Computed values

- Cd4S4TeZn in Imm2, orthorhombic, neutral vacant S site (Vac_S) (site 3 of 4), 30-site supercell, all Δμ = 0 relative to the elemental phases: DFT-PBEsol formation enthalpy 2.90 eV
- AgCsKSb in Ama2, orthorhombic, neutral Ag-on-K antisite (Ag_K), 32-site supercell, all Δμ = 0 relative to the elemental phases: hybrid DFT (HSE06) (remark: doubtful: it includes the strain energy of another functional's geometry) formation enthalpy 1.58 eV
- As2Ga7PSb4 in Imm2, orthorhombic, neutral vacant Ga site (Vac_Ga) (site 6 of 7), 28-site supercell, all Δμ = 0 relative to the elemental phases: SevenNet-l3i5 (machine-learned potential) formation enthalpy 2.32 eV
- BiCaNa3Sb2Sr2 in Amm2, orthorhombic, neutral vacant Na site (Vac_Na) (site 2 of 2), 36-site supercell, all Δμ = 0 relative to the elemental phases: DFT (r2SCAN) formation enthalpy 1.54 eV
- HfN5NbZr3 in R3m, rhombohedral, neutral interstitial B (B_i), 30-site supercell, all Δμ = 0 relative to the elemental phases: PET-OMat-S (machine-learned potential) formation enthalpy 3.80 eV
- HfN2Nb2W in P4mm, tetragonal, neutral vacant Nb site (Vac_Nb) (site 1 of 2), 24-site supercell, all Δμ = 0 relative to the elemental phases: PET-OMAD-S (machine-learned potential) formation enthalpy 2.68 eV
- MgO8Zn7 in Cm, monoclinic, neutral vacant Zn site (Vac_Zn) (site 3 of 7), 32-site supercell, all Δμ = 0 relative to the elemental phases: r²SCAN+rVV10 (remark: doubtful: it includes the strain energy of another functional's geometry) formation enthalpy 6.17 eV
- CuSeTl in P4/nmm, tetragonal, neutral vacant Tl site (Vac_Tl), 24-site supercell, all Δμ = 0 relative to the elemental phases: hybrid DFT (HSE06) (remark: doubtful: it includes the strain energy of another functional's geometry) formation enthalpy 0.63 eV
- Br2FeH4O2 in C2/m, monoclinic, neutral vacant O site (Vac_O), 36-site supercell, all Δμ = 0 relative to the elemental phases: SCAN+rVV10 (remark: doubtful: it includes the strain energy of another functional's geometry) formation enthalpy 3.80 eV
- Mo3Ta3W2 in R-3m, rhombohedral, neutral interstitial B (B_i), 32-site supercell, all Δμ = 0 relative to the elemental phases: DFT (r2SCAN) formation enthalpy 1.25 eV
- CGe3Si2 in I-4m2, tetragonal, neutral vacant Ge site (Vac_Ge) (next to 4 Si), 54-site supercell, all Δμ = 0 relative to the elemental phases: SevenNet-l3i5 (machine-learned potential) (remark: doubtful: it relaxed to a cell whose proportions differ from the given one's by over 8%) formation enthalpy 0.35 eV
- Co8FeNi3 in P-31m, trigonal, neutral Fe-on-Ni antisite (Fe_Ni) (site 1 of 2), 36-site supercell, all Δμ = 0 relative to the elemental phases: DFT-PBEsol formation enthalpy -0.12 eV
- TiCoAl2 in P4/mmm, neutral Co-on-Ti antisite, 32-atom cell, from the pure elements: DFT (r2SCAN) formation enthalpy 0.45 eV
- Zr4NiCu in P4/mcc, neutral Zr vacancy, 24-atom cell, from the pure elements: MACE-MPA-0 (machine-learned potential) formation enthalpy 2.37 eV
- Al2NbRu3 in P4/mmm, tetragonal, neutral vacant Al site (Vac_Al), 24-site supercell, all Δμ = 0 relative to the elemental phases: DFT-PBEsol formation enthalpy 4.37 eV
- MgSn3 in I4/mmm, neutral Mg vacancy, 32-atom cell, Mg-rich: DFT-PBEsol (remark: doubtful) formation enthalpy 0.61 eV
- InMgNSc2 in P4/mmm, tetragonal, neutral interstitial H (H_i), 30-site supercell, all Δμ = 0 relative to the elemental phases: r²SCAN+D3(BJ)-ATM formation enthalpy 0.19 eV
- Y6Bi2Sb3Te in C2/m, neutral Sb interstitial, 36-atom cell, from the pure elements: PET-OMAD-S (machine-learned potential) formation enthalpy 3.42 eV
- GeSi6Sn5 in Cm, monoclinic, neutral Si-on-Sn antisite (Si_Sn) (site 4 of 5), 36-site supercell, all Δμ = 0 relative to the elemental phases: AM05 (remark: doubtful: it includes the strain energy of another functional's geometry) formation enthalpy -0.16 eV
- Bi3InTe6 in Cmc2_1, orthorhombic, neutral vacant Bi site (Vac_Bi) (site 1 of 2), 40-site supercell, all Δμ = 0 relative to the elemental phases: optPBE-vdW (remark: doubtful: it includes the strain energy of another functional's geometry) formation enthalpy 1.29 eV
- GeIn2P4Sn in Fmm2, orthorhombic, neutral vacant Ge site (Vac_Ge), 32-site supercell, all Δμ = 0 relative to the elemental phases: SOGGA (remark: doubtful: it includes the strain energy of another functional's geometry) formation enthalpy 1.18 eV
- In2N3Sc in Immm, orthorhombic, neutral Sc-on-In antisite (Sc_In), 30-site supercell, all Δμ = 0 relative to the elemental phases: DFT (r2SCAN) formation enthalpy -4.51 eV
- Ge5La2Pd3 in C2/c, monoclinic, neutral Ge-on-Pd antisite (Ge_Pd) (5-fold site), 40-site supercell, all Δμ = 0 relative to the elemental phases: DFT (r2SCAN) formation enthalpy 1.91 eV
- GeSi4Sn in P3m1, trigonal, neutral Si-on-Sn antisite (Si_Sn) (next to 3 Ge and 1 Si), 36-site supercell, all Δμ = 0 relative to the elemental phases: PET-OMat-S (machine-learned potential) formation enthalpy -0.55 eV